We ran r2SCAN meta-GGA on a Zn atom (neighbours O at 1.89, 1.98, 1.99 and 2.20 Å; nearest metal Ga at 2.82 Å; 2.29 Å from the defect) at an O vacancy (charge +2; the missing O was bonded to 2 Ga and 1 Zn; nearest metals Ga at 1.7 Å, Ga at 2.0 Å, Zn at 2.3 Å, Ga at 2.6 Å and Ga at 2.7 Å) in non-crystalline Ga-Zn oxide of metal composition Ga:Zn = 1:1 (remark: not checked against measurements; a learned potential made the glass; without the cell's charged background, about 0.2 eV higher per unit of positive charge; with the core hole its sign may differ) and found that its ΔE_B(Zn 1s, initial state) with respect to the pristine-film Zn average is 1.04 eV and its initial-state ΔBE(Zn 1s) vs. the same atom without the defect is 0.63 eV.
When dissociative ionization of gas-phase AsCl2(NiPr2) by electron impact to give AsCl(NiPr2)⁺ + Cl + 2e⁻ is calculated with ωB97M-V//ωB97X-D3(BJ) (remark: not checked against measurements), the thermodynamic threshold energy at 0 K is 9.92 eV.
When Fe incorporated on the In sublattice in GaInZnO4 [R3m] (ordered model, charge +1, 4 unpaired electrons, no free-carrier scattering, 1e20 defects/cm³, averaged over directions) is calculated with PBEsol (partly with r²SCAN force constants) + T-matrix and Boltzmann transport (remark: the same calculation in r2SCAN missed its lab check on dopants that give free carriers; the defect's scattering is probably a little low; leaves out scattering by the defect's spin or reorientation; the change in the bonds probably reaches beyond the atoms calculated; the real, disordered material conducts heat much less well; probably a little high, from the phonon mesh), the drop in κ_lat at T = 300 K is 24 % and the increase in inverse thermal conductivity at 300 K is 14 m K/kW.
We ran HISS on gallium vacancy near the heterointerface of pseudomorphic Al0.25Ga0.75N grown on GaN(0001) (1.6 Å into the Al0.25Ga0.75N from interface 1, the Ga face, (0001), of GaN against Al0.25Ga0.75N, at a site bonded to 4 N, Fermi level at the VBM of GaN, against α-Ga) (remark: one site in one model; a broken-symmetry spin state; a hybrid's energy for a metal is a doubtful reference; not checked against measurements) and found that its formation energy of the +1 charge state is 6.68 eV.
When a C atom (bonded to 3 H and C; one of 4 alike) of intact adsorbed SiH3(NiPr2) on structurally distorted (100)-oriented cubic TaN with a bare surface (coverage 0.65 per nm²) is calculated with r²SCAN ΔSCF on r²SCAN+rVV10 geometries (remark: not checked against measurements; the thin slab distorts; the surface is metastable, as it has a lower form; the slab is probably too thin, so it may be 0.4 eV off; at best metastable, as a reacted form is lower), the C 1s core-level shift in the initial-state approximation (referenced to C bonded to 3 H and C in gas-phase SiH3(NiPr2), with the pre-adsorption work function added) is 0.29 eV.
When the surface reaction Ir(hfac)(CO)2* -> Ir(hfac)(CO)* + CO* over the (211) facet of Ir precovered with 5.5 H per nm² (1.82 nm² cell, hfac: hexafluoroacetylacetonate) is calculated with optB88-vdW//rev-vdW-DF2 (remark: the same calculation in rev-vdW-DF2 missed its lab check on clean surfaces' barriers), the forward activation barrier from the adsorbed reactant is 0.03 eV, the transition-state energy relative to the gas-phase reactant is -2.77 eV and the difference in gas-referenced transition-state energy between the covered and clean surfaces (covered − clean) is 1.34 eV.
When Be on C's site in NbC [Fm-3m] is calculated with optB86b-vdW on r²SCAN geometries (remark: not checked against measurements), the solution energy of Be relative to bulk Be and diamond is 1.56 eV.
We ran HISS on a missing In atom adjacent to Mo incorporated on the In sublattice in bixbyite In2O3 [Ia-3] (on the In site with 6 O neighbours at a mean 2.18 Å and the In site with 6 O neighbours at a mean 2.19 Å, net spin 1 μB at charge +1 and 0 μB at charge 0) (remark: one charge is never the lowest (negative U); such barriers missed their lab check, and real ones can be far lower) and found that its electron capture barrier E_b (classical, CCD, initial charge state q = +1) is 0.08 eV and its E_b (Marcus), electron capture, q = +1 is 0.09 eV.
When OH/H-terminated Ge(100)-(2×1), one OH and one H per dimer with the OH all on one side of the row, with 3.1 OH per nm² replaced by F (1.28 nm² cell) is calculated with r²SCAN+rVV10, the broken backbonds per supercell is 0.
When a free-standing (101) film of 8 cation layers cut from polar orthorhombic (Pca21) Hf0.5Zr0.5O2 (polar axis c, Hf and Zr in alternate planes, with 1 × (O replaced by 2 Cl) on each face per 37 Å² cell) is calculated with r²SCAN on r²SCAN+rVV10 geometries (remark: not checked against measurements; includes the effect of the field from its faces' net charge; the bare film is only metastable; it may have no barrier to the lower form; only metastable), the reaction energy ΔE_r of the pristine film with HCl, releasing H2O, per O replaced by 2 Cl (negative if favourable) is -2.655 eV.
We ran r2SCAN meta-GGA on Mn at the Σ13 (510) symmetric tilt grain boundary about [001] in bcc Mo (substituting on the most compressed Mo site, one solute atom per 0.76 nm²) (remark: this method missed its lab check) and found that its segregation energy from substitutional solution in bulk molybdenum (negative when the solute is bound) is -0.18 eV.
We ran RPBE//r²SCAN+rVV10 on the reaction O-H* + O-AlMe2* → (O)2AlMe* + CH4 (later ligand exchange; following O-H* + AlMe3 → O-AlMe2* + CH4; the grafted Al is bonded to one O and one OH of the surface) on hydroxylated α-cristobalite SiO2(101) (single silanols, 4.9 OH/nm²) (1.63 nm² cell) (remark: r2SCAN+rVV10 missed its lab check on barriers) and found that its activation energy is 0.56 eV and its reverse activation energy relative to the adsorbed products is 1.52 eV.
We ran r²SCAN on r²SCAN+rVV10 geometries on a Cl atom (in Cl4Ta; bonded to Ta; accepting an H bond from O) of the adsorbed product of the step O-H* + TaCl5 → O-TaCl4* + HCl on a-HfO2 with OH coverage of 6.7 nm⁻² (coverage 0.84 per nm²) (remark: one small patch, and a learned potential made the glass; the product may have lower forms) and found that its initial-state Bader charge of Cl (no core hole) is -0.68 e, its final-state Bader charge of Cl, including the core-hole charge is 0.04 e and its Bader electron gain ΔN of the adsorbate in response to core ionization (overestimates the transferred charge) is 0.21.
We ran harmonic transition-state theory on rev-vdW-DF2 on cleavage of AlH(CH3)2* into Al(CH3)2* + H* on an Al3Ti(110) slab terminated by Al and pre-covered by 3.6 CH3CH(CH3)O per nm² (1.4 nm² cell) (remark: this method missed its lab check on clean surfaces' barriers; the layer rearranges into a higher form than its reference, and a lower one may exist; the barrier may be too low, as DFT didn't follow the whole path) and found that its log10 of the probability of reaction per impinging gas molecule at 300 °C, provided the layer does not block it is -6.0.
When an O atom (neighbours Zn at 2.00 Å (which has 4 O), Ga at 2.05 Å (5 O), In at 2.15 Å (6 O), In at 2.32 Å (6 O)) in amorphous oxide with a metal composition of In:Ga:Zn = 2:3:1 (defect-free, quenched sample 2, 1 eV broadening, energy scale calibrated to ZnO's measured peak) is calculated with r²SCAN with half a core hole (remark: not checked against measurements; a learned potential made the glass), the absolute height of the 1st of 3 peaks in the oxygen K-edge absorption spectrum is 1.61 Mb, the O K-edge absorption cross section at the 2nd of 3 peaks is 0.79 Mb and the maximum cross-section of the 3rd of 3 peaks in the O K-edge absorption spectrum is 0.50 Mb.
When the recoil ejection of F from the surface of fluorinated (-111) facet of m-ZrO2 carrying 18.0 F per nm² (kick along the outward normal to the F atom, which has 2 F-Zr bonds to the surface and lies 0.86 Å below the highest atom, 1.33 nm² cell at 0 K) is calculated with r2SCAN meta-GGA, the mean length of its F-Zr bonds to the surface before the kick is 2.19 angstrom, the Bader effective charge of the struck fluorine atom before momentum transfer is -0.72 e and the pre-recoil average Bader net charge of the zirconium atoms bonded to it is 2.74 e.
We ran LAK on r²SCAN geometries on an O atom (bonded to 1 In and 2 Zn; 3.85 Å from the defect) at an O vacancy with one H 3.6 Å away (charge -1; as H on metal; the missing O was bonded to 1 In and 3 Zn; the metals nearest to the vacant site are In at 2.0 Å, Zn at 2.1 Å, In at 2.4 Å, In at 2.6 Å and Zn at 3.1 Å) in amorphous In-Zn oxide (In:Zn = 1:1) (remark: such values missed their lab check; a learned potential made the glass; it may ionize in a larger cell; metals trap two of the electrons, and in HSE06 such forms are almost never as stable as charge +1) and found that its ¹⁷O NMR quadrupolar coupling parameter C_Q is 2.05 MHz.
We ran CCSD(T)//ωB97X-D3(BJ) on gaseous AlCl3(PMe3) (name: trichloro(trimethylphosphine)aluminium) (remark: not checked against measurements; the ion is at best metastable) and found that its vertical detachment energy (VDE) of the anion as a loosely bound fragment complex is 2.83 eV.
When a Si dangling bond (backed by three N) with added F near the interface of Si3N4 on the polar faces of Al0.25Ga0.75N (1.0 Å into the amorphous Si3N4 from interface 2, the N face, (000-1), of Al0.25Ga0.75N against Si3N4) is calculated with HISS (remark: one site in one model; the site was built around H, so may be tight; a lower structure may be missing; not checked against measurements), the passivation energy referenced to molecular F2 (negative = exothermic, E_F at mid-gap of Al0.25Ga0.75N) is -4.85 eV and the passivation energy E_pass (HF in, 1/2 H2 out, negative = exothermic) at midgap Fermi level of Al0.25Ga0.75N is -1.81 eV.
When H substituting for one Si atom 0.3 Å below the Si-terminated (021) surface of TiSi2 in the C49 structure (axes a < c < b, H sits at the side of the vacancy, whose formation is included) is calculated with rev-vdW-DF2 (remark: this method missed its lab check on pure metals; the real surface would probably be partly covered by its own adatoms), the defect formation energy of substitutional H at Si site, referenced to gaseous ½ H2 and elemental solid Si is 0.46 eV and the segregation energy E_seg with respect to the same type of site at a depth of 5.1 Å (negative if this site is favoured) is -1.40 eV.
We ran rev-vdW-DF2//r²SCAN+rVV10 on the reaction HfI* + F* + SiI4(g) → HfI2* + SiFI3(g) at a top Hf atom (originally bonded to 6 F) on amorphous HfOF2 (a-HfOF2) (1.39 nm² cell) (remark: not checked against measurements; a state may be metastable; one site of one small amorphous model) and found that its energy of reaction for ligand uptake is 0.06 eV.
When a missing La atom adjacent to N incorporated on the O sublattice in rhombohedral AlLaO3 [R-3c] (charge +2) is calculated with r2SCAN meta-GGA, the Bader effective charge of an individual O atom at a distance of 4.1 Å from the defect center is -1.56 e, the Bader effective charge of an individual O atom at a distance of 4.2 Å from the defect center is -1.58 e, the Bader effective charge of an individual O atom at a distance of 4.3 Å from the defect center is -1.55 e and the Bader effective charge of an individual O atom at a distance of 4.5 Å from the defect center is -1.57 e.
When an ordered monolayer of the carboxylic acid C7H5F9O2 (R-COOH → RCOO* + ½ H2, R = 1H,1H,2H,2H-perfluorohexyl) on bare TiN(100) surface (3.74 molecules per nm², 2 per cell) is calculated with r²SCAN+rVV10 on rev-vdW-DF2 geometries (remark: not checked against measurements), the energy of reaction per attached molecule starting from the unfunctionalised substrate and the gas (negative if downhill) is -3.00 eV and the φ (uncoated substrate) is 2.80 eV.
When Mn incorporated on the Ga sublattice adjacent to As incorporated on the N sublattice in wurtzite GaN [P6_3mc] (charge 0, spin 2, about C3v symmetry, nucleus: Ga with 4 N at 1.92 to 1.99 Å, 2.8 Å from the atom with the most spin, mean of 3 alike) is calculated with HSE06 hybrid DFT (remark: the isotropic part lacks core polarization), the principal value of A(⁶⁹Ga) closest to zero is 3.68 MHz, the intermediate-magnitude principal value of the ⁶⁹Ga hyperfine tensor is 4.20 MHz and the largest-magnitude principal value of the ⁶⁹Ga hyperfine tensor is 5.90 MHz.
We ran ωB97X-D3(BJ) on the transition state of the gas-phase protolysis WH2Cp2 + H2O2 → WH(OOH)Cp2 + H2 (singlet path) and found that its W···H separation in the bond undergoing cleavage is 2.31 angstrom, its order of the breaking tungsten-hydrogen bond from Mayer analysis is 0.31, its H···O separation in the bond undergoing cleavage is 1.43 angstrom, its order of the breaking hydrogen-oxygen bond from Mayer analysis is 0.19, its d(W–O) of the forming bond is 2.65 angstrom and its Mayer bond order of the forming W-O bond is 0.33.
When a free-standing 0.59 nm thick (001) film of TaAs [I41md] (4 atomic layers, unlike faces with the top one Ta-terminated, with 8.4 N atoms/nm² adsorbed in an ordered layer on the top face, 300 K, current along the less conductive in-plane <100> axis) is calculated with r2SCAN meta-GGA (remark: not checked against measurements), the ballistic electrical conductance per unit width with a rigid -0.2 eV shift of the Fermi level is 4.52 G₀/nm, the ballistic electrical conductance per unit width with a rigid -0.1 eV shift of the Fermi level is 5.31 G₀/nm, the ballistic electrical conductance per unit width with a rigid +0.1 eV shift of the Fermi level is 3.71 G₀/nm and the ballistic electrical conductance per unit width with a rigid +0.2 eV shift of the Fermi level is 2.86 G₀/nm.
When a missing Ga atom adjacent to Be incorporated on the Ga sublattice in β-Ga2O3 (charge -1, spin 1/2, on the Ga site with 4 O at a mean 1.84 Å and the Ga site with 6 O at a mean 2.00 Å, about C1 symmetry) is calculated with DD-PBE0 on HSE06 geometries (remark: this charge is never the stable one; the ground state is unsure), the combined contribution of all beryllium atoms to the net spin magnetisation is 0.00 electrons, the combined contribution of all gallium atoms to the net spin magnetisation is 0.00 electrons and the combined contribution of all oxygen atoms to the net spin magnetisation is 1.00 electrons.
When a 6-atom aluminum nucleus on the clean InP(110) surface (lowest form found, unreacted with the surface) is calculated with HSE06+D3(BJ)//r²SCAN+rVV10 (remark: the same calculation in r2SCAN+rVV10 missed its lab check; may include a change of the surface itself; the intact adatom is only metastable; rests on an intact structure that is metastable against reacting with the surface; the flat form isn't level), the average adatom–adatom binding energy per atom of the cluster, isolated-adatom reference (positive = attractive) is 0.63 eV.
We ran r²SCAN+rVV10 on a neutral Ca atom on Ga's site in clean GaN(11-20) surface (1.14 nm² cell) (remark: this method missed its lab check) and found that its ΔE(5→2) for segregation between atomic layers (negative if favourable) is -0.55 eV, its ΔE_seg from the 5th to the 3rd atomic layer (negative favours segregation) is -0.29 eV and its energy change on moving the substituent from the fifth atomic layer to the fourth (negative if favourable) is -0.13 eV.
When a Si atom (in H2ISi; bonded to 2 H and I, and to N of the surface) of reacted SiH2I2 (split into H2ISi (on Al and N) and I (on Al)) on bare AlN(10-10) surface (coverage 1.08 per nm²) is calculated with HSE06 ΔSCF on r²SCAN+rVV10 geometries (remark: not checked against measurements; other products may be lower), the Si 2p3/2 binding energy shift with respect to Si bound to 2 H and 2 I atoms in gaseous SiH2I2 is -1.63 eV.
We ran r2SCAN meta-GGA on a Ga atom (bonded to 4 O; 3.63 Å from the defect) at an O vacancy holding two H (charge 0; as two H on metals; the missing O was bonded to 1 Ga and 3 Zn; nearest metals Zn at 1.7 Å, Zn at 2.0 Å, Ga at 2.3 Å, Zn at 2.9 Å and Ga at 3.2 Å) in amorphous oxide with a metal composition of In:Ga:Zn = 1:3:2 (remark: not checked against measurements; a learned potential made the glass; with the core hole its sign may differ) and found that its ΔE_B(Ga 1s, initial state) with respect to the pristine-film Ga average is 0.09 eV and its initial-state ΔBE(Ga 1s) vs. the same atom without the defect is 0.12 eV.
We ran HSE06 hybrid DFT on Pd incorporated on the Al sublattice in YAG (Al5Y3O12) [Ia-3d] (on the 16a site with 6 O neighbours at a mean 1.92 Å) and found that its distance between Pd and its nearest neighbor O in the -2 charge state is 2.22 angstrom, its distance of the Pd atom from the lattice site, charge -2 is 0.01 angstrom, its distance between Pd and its nearest neighbor O in the -3 charge state is 2.05 angstrom and its distance of the Pd atom from the lattice site, charge -3 is 1.05 angstrom.